Computed values

Formula & Symmetry & Method & Result \\
\hline
MoV6Ge2 & C2/m & r2SCAN meta-GGA & C11 317 GPa; C12 138 GPa; C13 162 GPa; C22 296 GPa; C23 151 GPa; C33 296 GPa \\
Ir6GaAl5 & Cmmm & r2SCAN meta-GGA & C44 133 GPa; C55 134 GPa; C66 83.3 GPa \\
tellurium dioxide & P-1 & r2SCAN meta-GGA & C44 27.4 GPa; C55 25.9 GPa; C66 21.9 GPa; C14 4.0 GPa; C15 8.1 GPa; C16 -4.0 GPa \\
Cu2Pd8Fe & C2/m & r2SCAN meta-GGA & C11 270 GPa; C12 161 GPa; C13 109 GPa; C22 222 GPa; C23 156 GPa; C33 279 GPa \\
ZnIr5W4 & P4/mmm & r2SCAN meta-GGA & C11 653 GPa; C12 110 GPa; C13 219 GPa; C33 478 GPa; C44 205 GPa; C66 111 GPa \\
VTi2Sr3O9 & C2/m & r2SCAN+U & C11 341 GPa; C12 102 GPa; C13 108 GPa; C22 337 GPa; C23 100 GPa; C33 340 GPa \\
ordered V3Sn0.5Si0.5 & Pm-3 & r2SCAN meta-GGA & C11 313 GPa; C12 123 GPa; C44 59.8 GPa \\
Pd2Ni2TiZr2As4 & Pm & r2SCAN meta-GGA & C44 71.1 GPa; C55 47.0 GPa; C66 71.0 GPa; C15 5.1 GPa; C25 0.2 GPa; C35 4.2 GPa \\
Cr3Ca2O8 & P-1 & r2SCAN+U & C24 -6.5 GPa; C25 -21.8 GPa; C26 6.5 GPa; C34 -6.6 GPa; C35 -5.0 GPa; C36 -4.9 GPa \\
BiSbF8 & P21/m & r2SCAN+rVV10 & C44 15.9 GPa; C55 22.2 GPa; C66 12.8 GPa; C15 3.3 GPa; C25 -5.1 GPa; C35 2.0 GPa \\
RuSc5 & C2/m & r2SCAN meta-GGA & C46 -4.5 GPa \\
InZnHf4N2 & P-6m2 & r2SCAN meta-GGA & C11 297 GPa; C12 77.5 GPa; C13 104 GPa; C33 246 GPa; C44 106 GPa \\